Calculated properties

When AuGaF4 (space group Cmmm, no. 65) is calculated with PBE+D3(BJ), the formation energy from the elements is -1.7 eV atom⁻¹. We ran RPBE on BaCaTi2O6 (space group Imm2) (remark: doubtful: it includes the strain energy of another functional's geometry) and found that its formation energy from the elements is -3.0 eV atom⁻¹. When AlInGa2Sb4 (space group P222, no. 16) is calculated with optB88-vdW, the formation energy from the elements is 0.0 eV atom⁻¹. When Mn5Ge2Si (space group Pbam, no. 55) is calculated with DFT (PBE), the formation energy from the elements is -0.1 eV atom⁻¹. We ran MACE-MPA-0 (machine-learned potential) on Zn2PbGeO6 (space group R3, no. 146) and found that its formation energy from the elements is -1.4 eV atom⁻¹. We ran SevenNet-l3i5 (machine-learned potential) on LuGe2TaO6 (space group P4/mmm, no. 123) and found that its formation energy from the elements is -1.9 eV atom⁻¹. When Zn4GeSiO8 (space group P3m1, no. 156) is calculated with AM05, the formation energy from the elements is -1.7 eV atom⁻¹. When PdAgCuIn (space group P3m1, no. 156) is calculated with DFT (PBE), the formation energy from the elements is 0.0 eV atom⁻¹.